{"formula": "6-layer stack of BN in Ab Bc Ca Ab Ca Ab stacking", "case": "bottom-up stacking notation, uppercase anions", "xc": "r2SCAN+rVV10", "remark": "not checked against measurements", "atom-averaged electrostatic potential of layer 2 minus that of layer 1 (counting from the bottom) [mV]": 143.3, "net electron transfer from layer 1 to the overlying layer 2 [×10¹² cm⁻²]": -3.27, "atom-averaged electrostatic potential of layer 3 minus that of layer 2 (counting from the bottom) [mV]": 126.6, "net electron transfer from layer 2 to the overlying layer 3 [×10¹² cm⁻²]": -3.22, "atom-averaged electrostatic potential of layer 4 minus that of layer 3 (counting from the bottom) [mV]": 120.9, "net electron transfer from layer 3 to the overlying layer 4 [×10¹² cm⁻²]": -3.25}